1. MnFe2 (Cmcm), +1.2% biaxial strain in the (100) plane: r²SCAN longest Mn–neighbour distance in the first coordination sphere 2.476 Å, out-of-plane strain ε_⊥ for the (100) orientation -0.814 %
2. FeMn3B2 (Fmm2, no. 42), +1% biaxial strain in the (001) plane: r²SCAN longest Mn–neighbour distance in the first coordination sphere 2.688 Å, out-of-plane strain ε_⊥ for the (001) orientation -1.209 %
3. MnGa (Cmcm): r²SCAN longest Mn–neighbour distance in the first coordination sphere 3.016 Å
4. MnO (Cmc2_1, no. 36): HSE06 longest Mn–neighbour distance in the first coordination sphere 2.050 Å
5. V6Mo3MnCr2 (Cmmm, no. 65): r²SCAN longest Mn–neighbour distance in the first coordination sphere 2.535 Å
6. BaMnSO (P2_1/m, no. 11), +2% biaxial strain in the (010) plane: HSE06 longest Mn–neighbour distance in the first coordination sphere 1.986 Å, out-of-plane strain ε_⊥ for the (010) orientation -0.660 %
7. MnPt5 (Cmmm, no. 65): r²SCAN longest Mn–neighbour distance in the first coordination sphere 2.785 Å
8. Mn5Si (Cmmm, no. 65), at 4 GPa: PBEsol longest Mn–neighbour distance in the first coordination sphere 2.392 Å, relative volume variation -1.478 %
9. MnCr2Se4 (P-1, no. 2), -3% biaxial strain in the (001) plane: PBEsol longest Mn–neighbour distance in the first coordination sphere 2.584 Å, out-of-plane strain ε_⊥ for the (001) orientation 2.618 %
10. FeB-type MnB (Pnma, no. 62), +1% biaxial strain in the (100) plane: r²SCAN longest Mn–neighbour distance in the first coordination sphere 2.242 Å, out-of-plane strain ε_⊥ for the (100) orientation -0.789 %
11. MnCo (Pmma, no. 51), at 8 GPa: r²SCAN longest Mn–neighbour distance in the first coordination sphere 2.441 Å, relative volume variation -2.423 %
12. Mn2AlB2 MAB phase, -2% uniaxial strain along [100]: r²SCAN longest Mn–neighbour distance in the first coordination sphere 2.174 Å, average Poisson strain 0.652 %